Computed values

r2SCAN+rVV10 run on amorphous SiO2 terminated with 2.1 OSiMe3 and 2.1 OH per nm², surface C atom (bonded to 3 H, and to C of the adsorbate; level with the adsorbate-free surface's top heavy atom) beside reacted CO (turned into C2H3O (with CH3 from the slab, on Si)), coverage 0.69 per nm² (remark: one small patch, and a learned potential made the glass; the surface is metastable, as it has a lower form; other products may be lower) finished: d_min(C–H) = 1.09 angstrom, max. C-H bond distance = 1.10 angstrom, carbon–carbon bond length to the adsorbed species = 1.50 angstrom
r2SCAN on HSE06 geometries run on m-ZrO2, fluorine-for-oxygen substitution neighboring a nitrogen-for-oxygen substitution, charge +1, spin 1/2, on the O site with 3 Zr at a mean 2.09 Å and the O site with 3 Zr at a mean 2.09 Å, about C1 symmetry, nucleus: Zr with 5 O at 2.05 to 2.22 Å, 1 N at 2.13 Å and 1 F at 2.35 Å, 2.13 Å from the atom with the most spin (remark: this charge is never the stable one; the isotropic part lacks core polarization; in a test radical the isotropic part was over 25% off the all-electron value) finished: anisotropic component (A∥ − A_iso)/2 of the ⁹¹Zr hyperfine tensor = -0.69 MHz